1. hexagonal Sc₈Te in No. 189, (101̄0) face, 14.5 Å film: GGA-PBEsol surface energy γ 1.40 J/m^2
2. Hf2TiSiO8 in I-4m2, Sc substituting for Ti, 1 in 4: AM05 (remark: doubtful: it includes the strain energy of another functional's geometry) substitution energy E_sub 2.55 eV
3. orthorhombic Co₂Pt₆Ni in No. 69, neutral Co_Pt (next to 2 Co, 2 Ni and 8 Pt), 27-atom cell, from the pure elements: SevenNet-0 (machine-learned potential) formation enthalpy 0.01 eV
4. haradaite (SrVSi₂O₇), S_O (site 4 of 4), 1 in 28: vdW-DF2 (remark: doubtful: it includes the strain energy of another functional's geometry) substitution energy E_sub 4.03 eV
5. triclinic H₃Sn₂PCO₃Cl₂ in No. 2, As_C, 1 in 4: B1WC calculated largest eigenvalue gap in the neighborhood of the Fermi level 1.689 eV, calculated gap between the highest occupied and lowest unoccupied levels 1.279 eV, cell spin magnetic moment 1 μ_B, maximum spin magnetic moment on a single atom 0.149 μ_B
6. orthorhombic Cu2GeSe3 in Imm2, Bi substituting for Cu, 1 in 10: SG4 (remark: doubtful: the average over energy may be far from the value at the Fermi level itself, and can even change the other way) mean density of states in a window of roughly ±0.4 eV centred on E_F 0.228 states/eV per atom
7. monoclinic La₃Ir₇Cu₂ in No. 12, neutral V_Ir (7-fold site), 36-atom cell: r2SCAN+SOC mean density of states in a window of roughly ±0.4 eV centred on E_F 0.649 states/eV per atom
8. tetragonal CrNi₆Sn in No. 123, Ti_Cr, 1 in 4: r²SCAN mean density of states in a window of roughly ±0.4 eV centred on E_F 0.947 states/eV per atom, spin polarisation near the Fermi level 33.55 %, cell spin magnetic moment 6.583 μ_B, maximum spin magnetic moment on a single atom 2.523 μ_B